DFT results

Compound, Symmetry, Case, Functional, Remark, Formation energy from the elements [eV per atom]
trigonal TiV5S6 (titanium vanadium sulfide), P-31m, -, DFT-LDA, doubtful: it includes the strain energy of another functional's geometry, -1.29
tetragonal La-Sc-Al compound LaSc5Al4, P4/mmm, -, r²SCAN+SOC, doubtful: it includes the strain energy of another functional's geometry, -0.39
orthorhombic CdTiN2 (cadmium titanium nitride), Pna2_1, -, r²SCAN, -, -0.90
CsRbI2Cl12, R-3m, -, SCAN, -, -0.86
monoclinic VMo3Se7Te, Cm, -, r²SCAN+D3(BJ)-ATM, -, -0.69
tetragonal Nb-V-Cr-Co compound NbVCrCo, I4/mmm, -, DFT-LDA, doubtful: it includes the strain energy of another functional's geometry, 0.02
monoclinic AlAgSSe, Cc, -, r²SCAN, -, -0.83
MgLaZn, P-62m, -, HSE, doubtful: it includes the strain energy of another functional's geometry, -0.29
tetragonal Ti-Rh-Pt compound Ti5Rh4Pt, P4/mmm, -, OFR2, doubtful: it includes the strain energy of another functional's geometry, -0.77
TlGeF2Br, P21/m, "sheet, 1 layer", DFT-LDA, doubtful: it includes the strain energy of another functional's geometry, -1.60
monoclinic Sc5GeSeS4, C2/m, -, GGA-PBEsol, -, -1.79
Ga6Te4SeS, Cm, "sheet, 1 layer", rev-vdW-DF2, doubtful: it includes the strain energy of another functional's geometry, -0.36
Ir5Co4, I4/mmm, -, PET-OMat-S (machine-learned potential), not the ground state, 0.06
CsRb3Ca2H8, Amm2, -, WC, doubtful: it includes the strain energy of another functional's geometry, -0.35
monoclinic Al2SeSTe, Cc, -, HSE, -, -0.94
tetragonal In5N2P2Sb, I-4m2, -, DFT-LDA, doubtful: it includes the strain energy of another functional's geometry, 0.01
Mg2Pb2Se3Te, P1, -, MS1, doubtful: it includes the strain energy of another functional's geometry, -0.78
orthorhombic Pd5SnAs2 (palladium tin arsenide), Immm, -, PET-MAD-S 1.6 (machine-learned potential), -, -0.38
trigonal Ru-Co-Ni compound Ru2CoNi3, P3m1, -, HSE, doubtful: it includes the strain energy of another functional's geometry, 0.05
rhombohedral Fe-Ga-Al compound Fe3GaAl, R-3m, -, WC, doubtful: it includes the strain energy of another functional's geometry, -0.13
rhombohedral Ba-Sr-Ca compound Ba4SrCa2, R-3m, -, GGA-PBEsol, -, 0.01
Te2Se, R3m, -, DFT-LDA, -, 0.03
orthorhombic InGaSe2 (indium gallium selenide), Pmm2, "nanosheet, 1-layer", vdW-DF2, -, -0.48
tetragonal TiSiC2, P-4m2, -, SOGGA, -, 0.00